Calculations on an In atom (bonded to 5 O; 4.00 Å from the defect) at an O vacancy holding one H (charge +1; as H on metal; the missing O was bonded to 1 In and 2 Zn; nearest metals Zn at 1.8 Å, In at 2.2 Å, Zn at 2.9 Å, Ga at 3.1 Å and Ga at 3.2 Å) in a-InGaZnO$_4$ at a low density of 5.24 g/cm³ with HSE06 on r²SCAN geometries (remark: such values missed their lab check, which had only other elements; a learned potential made the glass; the sign means little, as η is near 1) yield a ¹¹⁵In NQCC (C_Q) of 94 MHz.